Calculated properties

## SiMe3(NMe2) adsorbed on Ge(100)-(2×1), with one H on each dimer atom, coverage 0.78 per nm², intact
HSE06-D3//r²SCAN+rVV10 results
remark: not checked against measurements
ΔE<sub>ads</sub> (negative means binding): -0.59 eV

## low quartz (SiO<sub>2</sub>), O-site N (N<sub>O</sub>), minimum-energy configuration at every charge state
HSE06 results
remark: not checked against measurements
lowest principal elastic dipole moment at charge -1 and E<sub>F</sub> = E<sub>v</sub> (positive sign: defect expands the lattice): -1.2 eV
second-largest principal value of the elastic dipole tensor P<sub>ij</sub> at q = -1 with the Fermi level at the valence band edge (positive sign for expansion): 0.2 eV
P<sub>max</sub>(q = -1, E<sub>F</sub> = E<sub>VBM</sub>), largest eigenvalue of the elastic dipole tensor (positive = expansion): 3.2 eV